DFT results

Q: What does MACE-MPA-0 (machine-learned potential) give for Mn$_{6}$InGaN$_{2}$ (No. 123) ((001) biaxial strain, ε = -1.5%)?
A: The ΔE vs. the undeformed cell is 3.977 meV atom⁻¹ and the mean in-plane normal stress in the tension-positive convention is -3.702 GPa.

Task: estimate the PET-MAD-S 1.6 (machine-learned potential) result for a free-standing 2D crystal of BiGeSbTe₄ (uniaxial strain of +0.75% parallel to the shortest primitive vector).
Answer: ΔE vs. the undeformed cell 0.281 meV atom⁻¹ and uniaxial stress (tension positive) 0.523 N/m

Q: What does rigid-ion Morse (force field) give for TiO$_{2}$ (No. 227) (ε$_{biax}$ = +3% in the (001) plane, all other strains zero)?
A: The ΔE vs. the undeformed cell is 23.72 meV atom⁻¹ and the mean in-plane normal stress in the tension-positive convention is 5.122 GPa.

Q: What does non-SCC DFTB (tight binding) give for SiO$_{2}$ (No. 82) ((110) biaxial strain, ε = +1.5%) (remark: doubtful)?
A: The ΔE vs. the undeformed cell is 1.412 meV atom⁻¹ and the mean in-plane normal stress in the tension-positive convention is 1.004 GPa.

Q: What does SevenNet-0 (machine-learned potential) give for CdAlGaS$_{4}$ (No. 3) (+1% [100] uniaxial strain)?
A: The ΔE vs. the undeformed cell is 0.247 meV atom⁻¹ and the uniaxial tensile stress (negative in compression) is 0.342 GPa.

Task: estimate the PBEsol result for CuInF$_{4}$ (No. 12) ((001) biaxial strain, ε = -2.4%).
Answer: ΔE vs. the undeformed cell 3.804 meV atom⁻¹ and mean in-plane normal stress in the tension-positive convention -1.552 GPa

Q: What does MEAM (force field) give for B2 FeAl ((001) biaxial strain, ε = -1.2%)?
A: The ΔE vs. the undeformed cell is 1.067 meV atom⁻¹ and the mean in-plane normal stress in the tension-positive convention is -1.083 GPa.

Task: estimate the MEAM (force field) result for PdNi3 (Cmmm) (-3.6% biaxial strain in the (100) plane, other dimensions held).
Answer: ΔE vs. the undeformed cell 48.64 meV atom⁻¹ and mean in-plane normal stress in the tension-positive convention -19.68 GPa

Task: estimate the r2SCAN+rVV10 result for ilmenite-type MgSiO$_{3}$ (uniaxially strained by +2% along [0001], zero transverse strain).
Answer: ΔE vs. the undeformed cell 4.032 meV atom⁻¹ and uniaxial tensile stress (negative in compression) 7.282 GPa

Q: What does PET-OMat-S+D3(BJ) (machine-learned potential) give for Li$_{2}$GeO$_{3}$ (No. 36) (ε$_{biax}$ = +1% in the (010) plane, all other strains zero)?
A: The ΔE vs. the undeformed cell is 1.194 meV atom⁻¹ and the mean in-plane normal stress in the tension-positive convention is 1.778 GPa.

Task: estimate the SevenNet-l3i5 (machine-learned potential) result for NiAs-type MnSe ((0001) biaxial strain, ε = +3%).
Answer: ΔE vs. the undeformed cell 12.61 meV atom⁻¹ and mean in-plane normal stress in the tension-positive convention 3.492 GPa

Q: What does PET-MAD-S 1.6 (machine-learned potential) give for SnSi$_{3}$C$_{2}$Ge$_{2}$ (No. 6) (shear strain of +3.6% between the [001] and [010] directions)?
A: The ΔE vs. the undeformed cell is 3.952 meV atom⁻¹ and the shear stress τ is 2.195 GPa.

Task: estimate the rigid-ion Morse (force field) result for andalusite (Al$_{2}$SiO$_{5}$) (ε$_{biax}$ = -2.25% in the (001) plane, all other strains zero).
Answer: ΔE vs. the undeformed cell 11.64 meV atom⁻¹ and mean in-plane normal stress in the tension-positive convention -8.342 GPa

Q: What does PBE+D3(BJ) give for Sn$_{3}$ZnO$_{4}$ (No. 25) (ε$_{biax}$ = +3% in the (001) plane, all other strains zero)?
A: The ΔE vs. the undeformed cell is 13.49 meV atom⁻¹ and the mean in-plane normal stress in the tension-positive convention is 4.251 GPa.

Q: What does PET-OMat-S (machine-learned potential) give for MgSnO3 (R3c) (-3% uniaxial strain along [0001])?
A: The ΔE vs. the undeformed cell is 6.423 meV atom⁻¹ and the uniaxial tensile stress (negative in compression) is -5.848 GPa.

Q: What does PET-OMat-S+D3(BJ) (machine-learned potential) give for monoclinic InGaO$_{3}$ (No. 12) ((001) biaxial strain, ε = -1.5%)?
A: The ΔE vs. the undeformed cell is 4.872 meV atom⁻¹ and the mean in-plane normal stress in the tension-positive convention is -4.078 GPa.

Q: What does r²SCAN give for AgCu$_{5}$Sn$_{2}$ (No. 25) ((001) biaxial strain, ε = -1.6%) (remark: doubtful: the k-mesh, or the interpolation on it, may be too coarse)?
A: The ΔE vs. the undeformed cell is 3.280 meV atom⁻¹.

Task: estimate the CHGNet 0.3.0 (machine-learned potential) result for VNbO$_{4}$ (No. 65) ((010) biaxial strain, ε = +3%).
Answer: ΔE vs. the undeformed cell 23.33 meV atom⁻¹ and mean in-plane normal stress in the tension-positive convention 10.56 GPa

Task: estimate the PBEsol result for a two-dimensional (2D) nanosheet of GeSb$_{2}$SeTe$_{3}$ (in-plane ε$_{xx}$ = ε$_{yy}$ = +1.5%).
Answer: ΔE vs. the undeformed cell 3.401 meV atom⁻¹ and average in-plane stress (tensile positive) 1.691 N/m

Q: What does CHGNet 0.3.0+D3(BJ) (machine-learned potential) give for WMoSe4 (C2/m) (-4.5% uniaxial strain along [010], other dimensions held)?
A: The ΔE vs. the undeformed cell is 21.85 meV atom⁻¹ and the uniaxial tensile stress (negative in compression) is -7.321 GPa.

Task: estimate the PBE result for Zr$_{2}$GeSiO$_{8}$ (No. 82) (+2.4% [110] uniaxial strain).
Answer: ΔE vs. the undeformed cell 4.971 meV atom⁻¹ and uniaxial tensile stress (negative in compression) 6.485 GPa

Q: What does PET-OMAD-S (machine-learned potential) give for NbTi$_{3}$Si$_{2}$Ge$_{2}$ (No. 47) (-1% [001] uniaxial strain)?
A: The ΔE vs. the undeformed cell is 0.567 meV atom⁻¹ and the uniaxial tensile stress (negative in compression) is -1.130 GPa.

Task: estimate the r²SCAN result for calcite-type SrCO$_{3}$ (-3% [1$\bar{1}$00] uniaxial strain).
Answer: ΔE vs. the undeformed cell 2.341 meV atom⁻¹ and uniaxial tensile stress (negative in compression) -1.579 GPa

Q: What does SevenNet-0 (machine-learned potential) give for WMoN2 (Pmm2) (-0.75% uniaxial strain along [100])?
A: The ΔE vs. the undeformed cell is 0.564 meV atom⁻¹ and the uniaxial tensile stress (negative in compression) is -2.337 GPa.

Q: What does MACE-MPA-0 (machine-learned potential) give for In$_{4}$P$_{3}$As (No. 8) ((001) biaxial strain, ε = +0.5%)?
A: The ΔE vs. the undeformed cell is 0.408 meV atom⁻¹ and the mean in-plane normal stress in the tension-positive convention is 0.478 GPa.

Task: estimate the PET-OMat-S (machine-learned potential) result for ScSr$_{2}$TaO$_{6}$ (No. 25) (+1.5% [100] uniaxial strain).
Answer: ΔE vs. the undeformed cell 2.492 meV atom⁻¹ and uniaxial tensile stress (negative in compression) 3.864 GPa

Q: What does MACE-MPA-0+D3(BJ) (machine-learned potential) give for W$_{3}$MoS$_{8}$ (No. 44) (-2% [100] uniaxial strain)?
A: The ΔE vs. the undeformed cell is 6.027 meV atom⁻¹ and the uniaxial tensile stress (negative in compression) is -5.478 GPa.

Task: estimate the PBEsol result for cubic BaTiO3 (Pm-3m) (+1% uniaxial strain along [110]).
Answer: ΔE vs. the undeformed cell 1.139 meV atom⁻¹ and uniaxial tensile stress (negative in compression) 2.869 GPa

Task: estimate the r²SCAN result for Mg$_{2}$In$_{2}$O$_{5}$ (No. 194) ((11$\bar{2}$0) biaxial strain, ε = -2%).
Answer: ΔE vs. the undeformed cell 6.012 meV atom⁻¹ and mean in-plane normal stress in the tension-positive convention -3.431 GPa

Task: estimate the revTPSS result for GeSiO$_{4}$ (No. 9) (ε$_{biax}$ = +2% in the (100) plane, all other strains zero).
Answer: ΔE vs. the undeformed cell 1.203 meV atom⁻¹ and mean in-plane normal stress in the tension-positive convention 0.992 GPa

Q: What does PBE give for a two-dimensional (2D) nanosheet of HfSe$_{2}$ (in-plane ε$_{xx}$ = ε$_{yy}$ = +2%)?
A: The ΔE vs. the undeformed cell is 8.521 meV atom⁻¹ and the average in-plane stress (tensile positive) is 1.558 N/m.

Task: estimate the GFN1-xTB (tight binding) result for In3AlN4 (Pm) (-3% biaxial strain in the (001) plane).
Answer: ΔE vs. the undeformed cell 12.84 meV atom⁻¹ and mean in-plane normal stress in the tension-positive convention -4.284 GPa